When cubic RhPdCuGe [F-43m] is calculated with DFT-r2SCAN (remark: elastically unstable), the stiffness coefficient c11 is 127 GPa, the stiffness coefficient c12 is 236 GPa and the stiffness coefficient c44 is 74.7 GPa.
We ran DFT-r2SCAN on rhombohedral Ca3Ag8Al [R3m] and found that its number of electrons in occupied 4d states per Ag atom is 9.9, its occupied Ag 4d band centre relative to EF is -5.03 eV, its number of electrons in occupied 3p states per Al atom is 2.9 and its occupied Al 3p band centre relative to EF is -2.04 eV.
When monoclinic Ba3In2As4 [C2/c] is calculated with DFT-HSE06, the calculated minimum direct band gap is 1.39 eV and the bandgap calculated with spin–orbit coupling (SOC) is 1.35 eV.
When tetragonal CrFe2Ir [I-4m2] is calculated with DFT-r2SCAN, the ΔEf is -0.09 eV per atom.
We ran DFT-r2SCAN on trigonal LaYCo2Ga2 [P-3m1] and found that its mean La Bader volume is 23.2 Å³, its mean Y Bader volume is 15.4 Å³, its mean Co Bader volume is 19.8 Å³ and its mean Ga Bader volume is 21.8 Å³.
When tetragonal KBi4F13 [I-4] is calculated with r2SCAN shifted to the HSE06 gap, the RI (long-wavelength limit) is 1.75, the high-frequency dielectric constant ε∞ is 3.06, the n at 589 nm is 1.77, the long-wavelength Δn is 0.002, the birefringence at a wavelength of 589 nm is 0.003 and the Abbe value is 45.
When orthorhombic Ba3Pt2In9 [Immm] is calculated with DFT-r2SCAN, the Re εr at 633 nm wavelength is -3.3 and the imaginary dielectric function ε2(633 nm) is 20.
When cubic Sr2ZrGeO6 [Fm-3m] is calculated with r2SCAN with spin–orbit coupling, the r²SCAN bandgap including SOC is 4.81 eV.